With r2SCAN, we obtain for CsAcO2 (space group P63/mmc) a calculated direct band gap of 3.29 eV. With r²SCAN+rVV10, we obtain for lutetium(III) telluride (Lu2Te3) (space group Fddd) a calculated direct band gap of 0.78 eV. With r2SCAN, we obtain for BiF3 (space group P63/mmc) a calculated direct band gap of 5.88 eV. With HSE06, we obtain for TiSb2O6 (space group P3) a calculated direct band gap of 2.78 eV. With HSE06, we obtain for Mg2GePBr5 (space group P3m1) a calculated direct band gap of 2.52 eV. Calculations on Cs3InGa2S6 (space group C2/c) with HSE06 yield a calculated direct band gap of 4.05 eV. With r²SCAN+rVV10, we obtain for Li2MgI4 (space group Pmn21) a calculated direct band gap of 4.54 eV. With r2SCAN, we obtain for BeAuAlO3 (space group R3m) a calculated direct band gap of 2.02 eV. Calculations on K3LuV2O8 (space group P-3m1) with r2SCAN yield a calculated direct band gap of 3.89 eV. Calculations on Rb3ReNCl5 (space group P1) with HSE06 yield a calculated direct band gap of 2.45 eV. With HSE06, we obtain for WOSeCl6 (space group C2) a calculated direct band gap of 1.24 eV. When BS2 (phase not stated) is measured, the density is 1.55 g/cm³ (298 K). With r²SCANh, we obtain for boron disulfide (BS2) (space group Cm) a calculated direct band gap of 3.26 eV and a volumetric mass density of 1.82 g/cm³. With HSE06, we obtain for LuTeCl (space group Pmmn) a calculated direct band gap of 2.07 eV. Calculations on Pb2InI5 (space group P3m1) with HSE06 yield a calculated direct band gap of 1.63 eV. Calculations on CsCuSnS3 (space group P2221) with r2SCAN yield a calculated direct band gap of 1.02 eV. With HSE06, we obtain for kyawthuite (bismuth antimonate) a calculated direct band gap of 4.40 eV, a volumetric mass density of 8.26 g/cm³ and an energy relative to competing phases of -68 meV/atom.